Formula & Symmetry & System & Functional & Volume per atom [Å^3/atom] \\
\hline
BaFe2ZrO6 & P4/mmm & - & PET-OMat-S (machine-learned potential) & 12.1 \\
AlGaB2N4 & Amm2 & uniaxial strain ∥ [100]: +1% & PBEsol & 8.3 \\